W(110) (clean surface), reaction C2H5S* + H2 → EtSH + H* at a full inhibitor layer of ethanethiol (bound by EtSH → C2H5S* + ½ H2; 6.1 per nm²), lateral cell area: 1.48 nm² / r2SCAN+rVV10 (remark: an unconfirmed saddle; the saddle covers only an earlier part of the step) / lower bound on the saddle-point imaginary frequency 353 cm-1 / ZPE correction to the transition-state energy, relative to the separated reactants 0.12 eV
clean TiN(100), reaction RuCpEt(CO)2 → Ru(C5H5)Et(CO)* + CO* (RuCpEt(CO)2 = dicarbonyl(cyclopentadienyl)(ethyl)ruthenium) at a full inhibitor layer of bis(dimethylamino)dimethylsilane (bound by SiMe2(NMe2)2 → SiC4H12N* + C2H6N*; 1.1 per nm²), less one molecule per cell,, lateral cell area: 1.78 nm² / optB88-vdW//r2SCAN+rVV10 (remark: not checked against measurements; an unconfirmed saddle; other bonds change too) / transition-state level, with the zero of energy at the separated reactants -0.63 eV / reaction barrier from the adsorbed state 0.45 eV / transition-state energy difference between the inhibited and uninhibited surfaces (inhibited − uninhibited, each at its best site) -0.13 eV